Computed values

Calculations on Ni$_3$Co$_4$FeB$_4$ in Amm2 with DFT-r2SCAN yield a unit-cell edge length a of 7.137 Å, a unit-cell edge length b of 4.148 Å and a cell parameter along the c axis of 7.029 Å.
Calculations on ordered Mg$_{0.4}$Cd$_{0.4}$Zn$_{0.2}$S$_{0.6}$Se$_{0.4}$ in Cm with DFT-r2SCAN yield a reciprocal of the direction-averaged inverse hole effective mass of 0.795 m_0 and a mixing enthalpy with respect to Cm Cd$_4$ZnS$_3$Se$_2$ and Cm Mg$_4$ZnS$_3$Se$_2$ of 2.450 meV per atom.